Q: What does PBEsol on HSE06 geometries give for Cl on O's site next to Ga on Zr's site in monoclinic ZrO2 (P21/c) (charge -1, spin 1/2, on the O site with 3 Zr at a mean 2.09 Å, about C1 symmetry, nucleus: Cl with 1 Ga at 2.34 Å and 2 Zr at 2.51 to 2.54 Å, part of the defect, 2.51 Å from the atom with the most spin) (remark: this charge is never the stable one)?
A: The ³⁵Cl quadrupole coupling constant is -17.5 MHz and the N↑ − N↓ in the atom's Voronoi cell is 0.010 electrons.

Q: What does DD-PBE0 on HSE06 geometries give for a complex of a vanadium atom occupying a Si lattice site and a Cl atom occupying a C lattice site in 4H-SiC (4H polytype, charge +3, spin 1/2, on the quasi-cubic site of C and the quasi-cubic site of Si, about Cs symmetry, nucleus: Cl with 3 Si at 2.30 to 2.31 Å and 1 V at 2.47 Å, part of the defect, 2.47 Å from the atom with the most spin)?
A: The ³⁵Cl quadrupole coupling constant is 2.91 MHz and the N↑ − N↓ in the atom's Voronoi cell is 0.006 electrons.